With PBEsol on HSE06 geometries, we obtain for the O-Ga pair (O_{i}–Ga_{Zn}) in IGZO in P2/m, #10 (Ga and Zn ordered in rows, charge 0, spin 1/2, about C1 symmetry, nucleus: O with 2 Ga at 1.82 to 1.88 Å and 1 Zn at 2.05 Å, 2.42 Å from the atom with the most spin) (remark: this charge is never the stable one) an isotropic ¹⁷O hyperfine coupling a of -24.6 MHz, an axial ¹⁷O hyperfine coupling b (A∥ = a + 2b) of -6.92 MHz, a quadrupole coupling eQVzz/h of ¹⁷O of 4.01 MHz and a net spin on the atom (in its Voronoi cell) of 0.042 electrons.
With HSE06, we obtain for interstitial W in YAG (Y3Al5O12) in Ia-3d (remark: a lower state may be missing; spin-orbit coupling matters here, and is left out; less sure for a partly filled d or f shell; an unsure finite-size correction; the host's gap may be too narrow; this method missed its lab check) a transition level above valence band (+6/+5) of 1.24 eV and a transition level below conduction band (+6/+5) of 5.06 eV.
With r2SCAN+rVV10, we obtain for the band of the bend of NH bonded to two Si (the highest in wavenumber of 3 such; one mode per cell) at the reacting site after the step N-H* + SiMe3Cl → N-SiMe2Cl* + CH4 on β-Si3N4(0001) with surface densities of 6.0 nm⁻² for NH2 and 6.0 nm⁻² for NH (1.5 nm² supercell) (remark: such values missed their lab check in r2SCAN+rVV10; the product may have lower forms) a harmonic wavenumber of 1288 cm-1.
With HSE06 ΔSCF on r2SCAN+rVV10 geometries, we obtain for a Zr atom (in C16H42N4Zr; bonded to 4 N, and to O of the surface) of reacted Zr(NEt2)4 (turned into C16H42N4Zr (with H2 from the slab, on O)) on α-cristobalite SiO2(101) slab with single (Q3) silanols at a coverage of 4.9 nm⁻² (at a coverage of 0.61/nm²) (remark: its lab check passed, but had no case like this; its calibration, in a metal, may not carry over; other products may be lower; less sure for a transition metal in a compound) a core-level Zr 3d5/2 binding energy (from the vacuum level of the adsorbate-free surface, calibrated to one measured line) of 187.00 eV.
With binary-encounter-Bethe (BEB) theory on Hartree-Fock orbitals with an ωB97M-V threshold, we obtain for gaseous TeMe(NCO) (name: (isocyanato)(methyl)tellurium) (remark: not checked against measurements) a total electron-impact ionization cross section at 10 eV of 0.493 Å², a total electron-impact ionization cross section at 12 eV of 1.12 Å², a total electron-impact ionization cross section at 15 eV of 2.33 Å², a total electron-impact ionization cross section at 20 eV of 4.59 Å², a total electron-impact ionization cross section at 30 eV of 8.11 Å² and a total electron-impact ionization cross section at 50 eV of 11.0 Å².
Calculations on the reaction AsH3(g) + H* → AsH2* + H2(g) (exchange with a surface group; the two bonds swap partners) at a surface Si atom on H/Si(110) (surface cell area 1.25 nm²) with RPBE//r2SCAN+rVV10 (remark: not checked against measurements) yield an adsorption energy before reaction (negative if bound) of 0.08 eV, a reaction energy (from the separated reactants to the separated products) of -0.03 eV, a reaction energy (from the separated reactants to the adsorbed products, before desorption) of -0.01 eV and a desorption energy of the gaseous product of -0.02 eV.
Calculations on solid Al2(C6H14NO)2(Me)4 (C6H14NO has SMILES CNCC(C)(C)C[O-]) (crystalline molecular solid, P21/c symmetry, primitive-cell Z = 2) with rev-vdW-DF2 yield a density of 1.110 g/cm³ and a lattice constant along the unique axis of 11.602 Å.
Calculations on ZrAl3-type Pd3Tl in I4/mmm (r2SCAN structure) with r²SCAN yield a ballistic conductance per area (across the (001) plane) of 0.178 ×10¹⁵ S/m², a ballistic conductance per area (across the (100) plane) of 0.199 ×10¹⁵ S/m², a ballistic conductance per area (across the (110) plane) of 0.192 ×10¹⁵ S/m², a ballistic conductance per area (across the (101) plane) of 0.196 ×10¹⁵ S/m² and a ballistic conductance per area (across the (111) plane) of 0.193 ×10¹⁵ S/m².
With r2SCAN-D4/SMD//B3LYP-D4 with 12 explicit outer waters, we obtain for the aqueous ([Sn(OH)5(H2O)]⁻ + 2 H⁺)/([Sn(OH)3]⁻ + 3 H2O) half-cell (n = 2) (remark: the method's mean absolute error on like measurements is 0.30 V) a standard reduction potential vs SHE of 0.00 V.
Calculations on an O atom (bonded to 2 In and 1 Ga at 1.87 to 2.53 Å) in amorphous In-Ga-Zn oxide (In:Ga:Zn = 2:2:1) (defect-free, quenched sample 5) with r2SCAN with semicore states (remark: such values missed their lab check; a learned potential made the glass) yield a quadrupole coupling C_Q of ¹⁷O of 3.42 MHz.
Calculations on the GaHF2···SiH3SiH2F product complex formed by gas-phase ligand exchange between GaF3 and Si2H6 (spin multiplicity 1) with PBE0-D3(BJ)//ωB97X-D3(BJ) (remark: not checked against measurements) yield an enthalpy at 298 K relative to the separated reactants of -111.5 kJ/mol.
With PBE0-D3(BJ), we obtain for gaseous Fe(C6H6)(chd) (chd: 1,3-cyclohexadiene) a shortest Fe-C distance (centre to ligand) of 1.986 Å, a longest Fe-C distance (centre to ligand) of 2.078 Å, an intrinsic atomic orbital charge on the central Fe of 0.73 e and a Bader charge on the central Fe of 0.74 e.
With ωB97M-V, we obtain for the gas-phase reaction WBr6 + H2 → WHBr5 + HBr a magnitude of the transition state's imaginary frequency of 85 cm-1, a H-H distance in the transition state (breaking bond) of 0.927 Å, a W-Br distance in the transition state (breaking bond) of 2.779 Å, a Br-H distance in the transition state (forming bond) of 1.813 Å and a W-H distance in the transition state (forming bond) of 1.809 Å.
Calculations on wurtzite GaN with Nd on 25% of the cation sites (stress-free, one quasi-random Ga36Nd12N48 cell) with r2SCAN+rVV10 yield a volume per cation site of 26.28 Å³, a c/a ratio of 1.596 and a mean internal parameter u of 0.3830.
With r2SCAN + Boltzmann transport with a constant mean free path, we obtain for Rh2BaP2 in I4/mmm, #139 (geometry optimized at the r²SCAN level) (remark: this method missed its lab check; a component's sign depends on the scattering that is assumed) an ordinary weak-field Hall coefficient at 295 K (negative if electron-like) (field along a) of -1.39 ×10⁻¹⁰ m³/C, an ordinary weak-field Hall coefficient at 295 K (negative if electron-like) (field along c) of -0.842 ×10⁻¹⁰ m³/C and an ordinary weak-field Hall coefficient at 295 K (negative if electron-like) (averaged over directions) of -1.21 ×10⁻¹⁰ m³/C.
Calculations on an O atom (bonded to 1 In, 1 Ga and 2 Zn; 2.69 Å from the defect) at an O vacancy holding two H (charge +2; as one H on metal and a hydroxyl; the missing O was bonded to 1 In, 1 Ga and 2 Zn; nearest metals Ga at 1.9 Å, Zn at 2.0 Å, Zn at 2.2 Å, In at 3.1 Å and Ga at 3.5 Å) in non-crystalline In–Ga–Zn oxide with [In]:[Ga]:[Zn] = 1:3:6 with HSE06 on r2SCAN geometries (remark: such values missed their lab check; a learned potential made the glass) yield a quadrupole coupling C_Q of ¹⁷O of -3.16 MHz.
Calculations on a surface O atom (bonded to H and 2 Al; donating an H bond to O; 2.5 Å below the adsorbate-free surface's top heavy atom) beside intact adsorbed InCl3 on amorphous Al2O3 with 7.2 OH per nm² (coverage 0.90 per nm²) with PBEsol ΔSCF on r2SCAN+rVV10 geometries (remark: its lab check passed, but had no case like this; one small patch, and a learned potential made the glass; the surface is metastable, as it has a lower form; a bond of the surface opens) yield a core-level O 1s binding energy (from the vacuum level of the adsorbate-free surface, calibrated to one measured line) of 537.80 eV and a core-level O 1s binding-energy shift (relative to the substrate's own line) of 1.76 eV.
Calculations on CaPd5 in P6/mmm with r2SCAN + Boltzmann transport (remark: this method missed its lab check) yield a phonon-limited resistivity at 295 K (along a) of 21.8 μΩ cm, a phonon-limited resistivity at 295 K (along c) of 16.2 μΩ cm and a phonon-limited resistivity at 295 K (averaged over directions) of 19.6 μΩ cm.
With LC-ωPBE-D3(BJ)/SMD//B3LYP-D4, we obtain for the oxidation of the Si–Ge bond in Si(OSiH3)(GeH3)2-GeH3 (a cluster model of native-oxide-covered SiGe) by aqueous H2O2 (stepwise oxidative pathway, 1 M etchant, 3 added explicit waters) (remark: this method missed its lab check; in ωB97M-V/SMD it lies below a neighboring minimum, so is no barrier from that side) a Gibbs energy of the first transition state relative to the separated reactants (Si-O forms and 2 H transfers, 25 °C) of 84.0 kJ/mol.
Calculations on a gain peak (mostly the C-H stretch of CH2 bonded to C and N; the lower in wavenumber of 2 such) in the infrared difference spectrum (after less before, reacting groups only, field normal to the surface, 20 cm-1 line width) of the step N-H* + Hf(NEtMe)4 → N-Hf(NEtMe)3* + HNEtMe on AlN(10-10) with NH2 and H coadsorbed one per site on all first-layer Al and N atoms respectively (0.9 nm² supercell) with r2SCAN+rVV10 (remark: noisy force constants; the product may have lower forms) yield a harmonic wavenumber of 2907 cm-1.
Calculations on gaseous Mo(NtBu)2(NMe2)2 (name: bis(tert-butylimido)bis(dimethylamido)molybdenum) with ωB97M-V without VV10//ωB97X-D3(BJ) (remark: not checked against measurements) yield a mean static electronic polarizability of 35.6 Å³.
Calculations on the Al vacancy on Al-terminated D019 Al3Y(10-11) (ideal bulk truncation, energetically most favorable termination) with RPBE + transition-state theory with r2SCAN vibrations (remark: the same calculation in r2SCAN missed its lab check on pure metals' adatoms; uses lower magnetic states in which it wasn't relaxed; this ideal face wouldn't be stable in equilibrium) yield a log10 of the defect's own diffusion coefficient in cm²/s at 300 °C (across [010]) of -15.3, a log10 of the surface mass-transport diffusivity δD in cm³/s at 100 °C (across [010], stoichiometric crystal) of -33.0, a log10 of the surface mass-transport diffusivity δD in cm³/s at 300 °C (across [010], stoichiometric crystal) of -24.5 and a log10 of the surface mass-transport diffusivity δD in cm³/s at 400 °C (across [010], stoichiometric crystal) of -22.1.
With ωB97M-V/SMD//B3LYP-D4, we obtain for the first intermediate in the aqueous cleavage of the Si-Si bond of SiH3-SiH3 (a cluster model of silicon) by HO2⁻ (keeping its O-O bond) (3 further explicit waters, etchant at 1 mol/L, associative path; at this point: adduct) a Si-Si Wiberg bond order (bond to the leaving group) of 0.97, an intrinsic atomic orbital charge on the central Si of 0.52 e, an intrinsic atomic orbital charge on the leaving Si of 0.33 e and a Si-O Wiberg bond order (new bond) of 0.31.
With r2SCAN+rVV10, we obtain for Mo(C6H6)2 adsorbed on clean C54-TiSi2(001) surface (1.57 nm² surface unit cell) (remark: a lower, reacted state exists; the slab has a lower form) a change in the cell's dipole moment on adsorption (positive if its positive end points outward) of 0.64 e Å, a change in work function on adsorption of -0.75 eV, a zero-point correction to the adsorption energy of 0.00 eV and a harmonic entropy of adsorption (250 °C, 1 bar) of -156 J/(mol K).
Calculations on the Σ41 (910)[001] symmetric tilt grain boundary in bcc Nb with r²SCAN (remark: may depend on the cell's size) yield a radius of the largest interstitial hole, to the nearest nucleus of 2.40 Å.
With transition-state theory on rev-vdW-DF2//r2SCAN+rVV10, we obtain for the reaction AlMe2(OiPr) → AlMe(OiPr)* + Me* (AlMe2(OiPr) = isopropoxodimethylaluminium) at a full inhibitor layer of acetic acid (bound by AcOH → C2H3O2* + ½ H2; 6.7 per nm²), less one molecule per cell, on bare Cu(111) (1.48 nm² cell, gas at 10 Pa) (remark: not checked against measurements; an unconfirmed saddle; the inhibitors move aside, over an unknown barrier; with estimated vibrations) a log10 of the rate constant of the reaction from the adsorbed state in s⁻¹ (250 °C) of 2.6.
With r2SCAN+rVV10, we obtain for oxygen vacancy near the interface of silicon (001) with Si4O5N2 (0.3 Å into the amorphous Si4O5N2 from interface 1, total charge 0, reaction: Si-Si + H2O → Si-OH + H-Si) (remark: one path at one site in one model; an end point may not be fully relaxed; the path dips below its end; not checked against measurements) an energy of the final state relative to the neutral site alone and H2O in the gas of 0.48 eV.
Calculations on Mo(PF3)2 adsorbed on Mo/N-terminated β-Mo2N(001) with RPBE//rev-vdW-DF2 (remark: the same calculation in rev-vdW-DF2 missed its lab check; some starts fell apart, so it may be short-lived) yield a formation energy (against Mo(s), HF(g), PH3(g) and H2(g)) of -1.91 eV.
With HISS + transition-state theory with a kT/h prefactor, we obtain for regular network In-O bond near the interface of a-InGaZn4O7 with an a-HfO2 overlayer (0.7 Å into the amorphous InGaZn4O7 from interface 2, total charge 0, reaction: among the atoms of In-O + HF, a step that breaks Ga-F, Zn-O, Zn-O, Zn-O, O-Hf, Hf-O, Hf-O and O-H and forms Zn-F, Zn-O, Zn-O, O-Hf, O-Hf, Hf-O, Hf-O and O-H) (remark: one path at one site in one model; a more direct path may be much lower; an end point may not be fully relaxed; may include a change elsewhere in the stack; more than one step, with one saddle converged; not checked against measurements) a log10 of the zero-point-corrected forward rate per second (at 125 °C) of 0.4, a log10 of the zero-point-corrected forward rate per second (at 400 °C) of 5.7, a log10 of the zero-point-corrected reverse rate per second (at 125 °C) of 1.5 and a log10 of the zero-point-corrected reverse rate per second (at 400 °C) of 6.4.
Calculations on an O atom (bonded to 2 Si at 1.62 to 1.64 Å with an angle of 151°; 0.5 Å into the amorphous SiO2 from the interface) in a stack of SiO2/Si0.75Ge0.25(110) strained to Si with HSE06 ΔSCF (remark: atoms' shifts narrowly missed their lab check; one small model of the interface) yield a core-level O 1s binding-energy shift (relative to the mean line inside the amorphous SiO2) of -0.96 eV.
With PBE0-D3(BJ)//ωB97X-D3(BJ), we obtain for the gas-phase dissociative ionization e⁻ + Hf(NMe2)2(OiPr) → Hf(NMe2)(OiPr)⁺ + NMe2 + 2 e⁻ (remark: not checked against measurements) a thermochemical threshold energy at 0 K of 9.39 eV.
Calculations on the gas-phase ion-pair formation e⁻ + c-C5HF7 → C5HF6⁺ (SMILES F[C]1C(F)=CC(F)(F)C1(F)F) + F⁻ + e⁻ (parent molecule: 1,3,3,4,4,5,5-heptafluorocyclopentene) with PBE0-D3(BJ)//ωB97X-D3(BJ) (remark: not checked against measurements) yield a thermochemical threshold energy at 0 K of 9.96 eV.